- elementary step MoF₆* + B* → MoF₅* + BF* on Mo(111): harmonic transition-state theory on r2SCAN+rVV10//rev-vdW-DF2 (remark: the same calculation in rev-vdW-DF2 missed its lab check on barriers; the path may rise further; only an estimate, as no saddle converged) log10 of the site-normalized forward rate constant in s⁻¹ at unit coverages, 200 °C 5.9, log10 of the site-normalized forward rate constant in s⁻¹ at unit coverages, 300 °C 6.8, log10 of the site-normalized forward rate constant in s⁻¹ at unit coverages, 400 °C 7.4, common logarithm of the rate constant of the back reaction in s⁻¹ per site, at 300 °C and unit coverages -10.7
- H-elimination step cyclo[CH(O)CH₂CH₂CHCHCH]* → cyclo[CCH(O)CH₂CH₂CHCH]* + H* on an Ru(101̄1) slab: harmonic transition-state theory on rev-vdW-DF2 (remark: this method missed its lab check on barriers) log10(k1/s⁻¹), forward step, T = 200 °C 11.6, log10(k1/s⁻¹), forward step, T = 300 °C 11.9, log10(k1/s⁻¹), forward step, T = 400 °C 12.1, common logarithm of the rate constant of the back reaction in s⁻¹ per site, at 300 °C and unit coverages 7.9